{"formula": "IrB", "case": "(100) film, about 8 Å thick, with Co for the outermost Ir", "xc": "TM", "work function [eV]": 5.0}